According to r2SCAN, K2MgBrClI2 [Immm] (remark: doubtful: the cell and its end members may not have kept one structure) has a mixing energy relative to K₂MgCl₂I₂ and K₂MgBr₂I₂ in the I4/mmm structure of 0.594 meV per atom.